Calculated properties

| Formula | Symmetry | System | Theory | Remark | Result |
|---|---|---|---|---|---|
| zinc-blende InP | F-43m | -2% biaxial strain in the (001) plane | DFT-LDA | - | energy difference ΔE with respect to the unstrained lattice 6.003 meV per atom; mean biaxial stress (tension positive) -1.956 GPa |
| Nd2SbO2 | #139 | (110) plane strained biaxially by -1% | DFT (PBE) | doubtful: the reference from which the result counts may be unsound | energy difference ΔE with respect to the unstrained lattice -50.80 meV per atom |
| Sr3P4 | #43 | +4.5% uniaxial deformation along [001] | DFT (PBEsol) | - | energy difference ΔE with respect to the unstrained lattice 10.26 meV per atom; uniaxial stress (+ tensile, − compressive) 2.833 GPa |
| Mg2HgSeTe2 | #156 | (0001) plane strained biaxially by +2.4% | DFT (PBEsol) | - | energy difference ΔE with respect to the unstrained lattice 7.938 meV per atom; mean biaxial stress (tension positive) 1.678 GPa |